DFT results

[r2SCAN] Na2PbHgCl6 in R3: mean high-frequency relative permittivity = 3.513, direction-averaged n(0) = 1.874
[r2SCAN] Y3Sc2InN6 in C2/m, under uniaxial strain of +3.6% in the [010] direction, other dimensions fixed (remark: doubtful): mean high-frequency relative permittivity = 8.630, direction-averaged n(0) = 2.938
[r²SCAN+D3(BJ)] Na2La4Ta2S11O in P1: mean high-frequency relative permittivity = 6.881, direction-averaged n(0) = 2.623
[HLE16] Ca2SrHf2O7 in I4/mmm: mean high-frequency relative permittivity = 3.796, direction-averaged n(0) = 1.948, extraordinary minus ordinary refractive index = 0.065
[EV93] KAgAcScSe4 in P2/m: mean high-frequency relative permittivity = 6.700, direction-averaged n(0) = 2.588
[r²SCAN+D4] two-layer pseudowollastonite (CaSiO3), -1% (001) biaxial strain: mean high-frequency relative permittivity = 2.730, direction-averaged n(0) = 1.652; vs experiment: unstrained CaSiO3 (pseudowollastonite, C2/c): refractive index = 1.611 (at 589 nm)
[r²SCAN+D3(BJ)-ATM] Ba3In2O6 in I4/mmm, -2% biaxial strain in the (110) plane: mean high-frequency relative permittivity = 4.271, direction-averaged n(0) = 2.067
[r²SCAN+D3(BJ)] NaScBi2O6 in R3, -1.5% (0001) biaxial strain (remark: doubtful): mean high-frequency relative permittivity = 5.688, direction-averaged n(0) = 2.385
[r2SCAN] Li2TiTeO6 in R3: mean high-frequency relative permittivity = 3.934, direction-averaged n(0) = 1.983, extraordinary minus ordinary refractive index = -0.348
[LDA] BaMgAsBr in P4/nmm, +2% biaxial strain in the (110) plane (remark: doubtful): mean high-frequency relative permittivity = 7.374, direction-averaged n(0) = 2.716
[PBEsol] Cs2CuAuBr6 in I4/mmm (remark: doubtful): mean high-frequency relative permittivity = 13.06, direction-averaged n(0) = 3.614
[PBEsol] CuAgAl2O4 in P-6m2, superlattice with 1/1 periodicity: mean high-frequency relative permittivity = 5.835, directionally averaged lattice thermal conductivity κL at 300 K = 39.59 W/m-K, phonon thermal conductivity perpendicular to the c-axis at 300 K = 43.59 W/m-K, κph ∥ c at 300 K = 31.59 W/m-K, average lattice thermal conductivity of the isotopically pure crystal at 300 K = 40.02 W/m-K, direction-averaged n(0) = 2.416
[PBEsol] ordered In0.25Ga0.75P in Pmm2 (remark: doubtful): mean high-frequency relative permittivity = 10.90, direction-averaged n(0) = 3.302
[r²SCAN+D3(BJ)] CdGaAlSTe2Se in P1: mean high-frequency relative permittivity = 6.629, direction-averaged n(0) = 2.575
[PBEsol] Rb4HI3 in Pm-3m: mean high-frequency relative permittivity = 2.858, direction-averaged n(0) = 1.691, extraordinary minus ordinary refractive index = 0.000
[r²SCAN+D4] ordered RbBa0.5Sr0.5I3 in R3: mean high-frequency relative permittivity = 2.872, direction-averaged n(0) = 1.695, extraordinary minus ordinary refractive index = -0.005